DFT results

Ag$_{2}$GaInS$_{4}$ (I-4), substitutional Cr impurity at the Ga site, in the growth that favours it most
functional: r2SCAN with HSE06 band edges
remark: further charges may be stable
defect formation energy of the +1 charge state for E$_{F}$ at the valence band edge: 0.37 eV
defect formation energy of the 0 charge state for E$_{F}$ at the valence band edge: 1.18 eV
defect formation energy of the -1 charge state for E$_{F}$ at the valence band edge: 2.90 eV
defect formation energy of the -2 charge state for E$_{F}$ at the valence band edge: 5.64 eV

AgCu$_{2}$PS$_{4}$ (I-42m), S vacancy
functional: r2SCAN with HSE06 band edges
(0/2−) charge transition level above the VBM: 2.04 eV
(0/2−) charge transition level below the CBM: 0.49 eV

BiCr$_{4}$O$_{14}$Rb (P2$_{1}$/c), substitutional Sn impurity at the Bi site
functional: r2SCAN with HSE06 band edges
unpaired-electron count n$_{unp}$ at a net charge of +1: 0.00
unpaired-electron count n$_{unp}$ at a net charge of 0: 1
unpaired-electron count n$_{unp}$ at a net charge of -1: 0.00

Sr3CaHf4O12 (Pm)
functional: r2SCAN with HSE06 band edges
p-type pinning level above the valence band edge: 1.11 eV
n-type Fermi-level limit below the conduction band edge: 0.31 eV

1:2 ordered perovskite Ba$_{3}$CaNb$_{2}$O$_{9}$ (10-10) surface, top layer a half-occupied layer of BaCaO, then 2 O, from the bulk band edges
functional: HSE06 hybrid DFT
electron affinity (EA): 0.66 eV

La2GeS (I41/amd), (001) surface, ending in La2GeS over La2GeS
functional: r2SCAN+rVV10
outward relaxation of surface La atoms relative to the slab center: -0.08 Å
outward relaxation of surface Ge atoms relative to the slab center: -0.03 Å
outward relaxation of surface S atoms relative to the slab center: -0.02 Å

ZnSnSb2 (I-42d), Zn on Sn's site, in the growth that favours it most
functional: r2SCAN+rVV10 with HSE06 band edges
remark: further charges may be stable
defect formation energy of the 0 charge state for E$_{F}$ at the valence band edge: 0.67 eV
defect formation energy of the -1 charge state for E$_{F}$ at the valence band edge: 0.69 eV
defect formation energy of the -2 charge state for E$_{F}$ at the valence band edge: 0.76 eV

BaBi$_{2}$O$_{4}$ (001) surface (C2/m), top layer O, then BaBi, from the bulk band edges
functional: r2SCAN+rVV10
electron affinity (EA): 1.84 eV

wurtzite ZnO (P63mc), Al on Zn's site next to a vacancy of Zn
functional: HSE06 hybrid DFT
E$_{b}$ (energy released on pairing) for $\mathrm{Al_{Zn}}^{+}$ + $\mathrm{V_{Zn}}^{0}$ → ($\mathrm{Al_{Zn}}$–$\mathrm{V_{Zn}}$)$^{+}$: 0.46 eV
E$_{b}$ (energy released on pairing) for $\mathrm{Al_{Zn}}^{+}$ + $\mathrm{V_{Zn}}^{-}$ → ($\mathrm{Al_{Zn}}$–$\mathrm{V_{Zn}}$)$^{0}$: 0.81 eV
E$_{b}$ (energy released on pairing) for $\mathrm{Al_{Zn}}^{+}$ + $\mathrm{V_{Zn}}^{2-}$ → ($\mathrm{Al_{Zn}}$–$\mathrm{V_{Zn}}$)$^{-}$: 1.14 eV

quaternary Heusler CrFeCoGa (F-43m), (111) surface, ending in Ga over Co
functional: r2SCAN meta-GGA
E$_{vac}$ − E$_{F}$: 4.45 eV

monoclinic BaIrO3 (C2/m), (20-1) surface, ending in Ba (out of BaO) over O, 2 O, BaO2 (out of BaO3) and Ir
functional: r2SCAN meta-GGA
E$_{vac}$ − E$_{F}$: 2.89 eV

ordered Mg$_{0.25}$Zn$_{0.75}$Se (I-42m), Se self-interstitial
functional: r2SCAN with HSE06 band edges
unpaired-electron count n$_{unp}$ at a net charge of +2: 0.00
unpaired-electron count n$_{unp}$ at a net charge of +1: 1
unpaired-electron count n$_{unp}$ at a net charge of 0: 0.00